DFT results

Pt(111)-supported In6 cluster, unreacted adsorbed state by RPBE (remark: the same calculation in r2SCAN+rVV10 missed its lab check; a larger cell may hold a lower, longer shape) → energy difference between heaped or upright and flat-lying structures (former minus latter) 1.08 eV